Calculated properties

r²SCAN+D3(BJ) gives HfH2SeS (C2/m, No. 12) an energy relative to the composition-weighted average of HfH2Se2 and HfH2S2 in their C2/m forms of 0.783 meV per atom.